Within LAK on r²SCAN geometries, an O atom (bonded to 4 Zn; 2.95 Å from the defect) at an O vacancy with one H 2.5 Å away (charge -1; as H on metal; the missing O was bonded to 2 In and 2 Zn; the metals nearest to the vacant site are In at 1.6 Å, In at 1.9 Å, In at 2.5 Å, Zn at 2.5 Å and Zn at 2.8 Å) in amorphous In-Ga-Zn oxide (In:Ga:Zn = 5:1:6) (remark: such values missed their lab check; a learned potential made the glass; it may ionize in a larger cell; metals trap two of the electrons, and in HSE06 such forms are almost never as stable as charge +1; includes a lasting rearrangement of the glass) is found to have a quadrupole coupling C_Q of ¹⁷O of -3.65 MHz. An O atom (bonded to 2 In, 1 Ga and 1 Zn at 2.01 to 2.27 Å) in amorphous indium gallium zinc oxide with an atomic ratio of In:Ga:Zn = 2:1:2 (undefected host, quenched structure no. 5) was studied in HSE06 on r²SCAN geometries (remark: such values missed their lab check; a learned potential made the glass; the sign means little, as η is near 1), where its quadrupole coupling C_Q of ¹⁷O equals -2.15 MHz.